* β-Ga₂O₃, migration of the lithium interstitial, singly positive: HSE migration barrier height along [0 1 0] 0.35 eV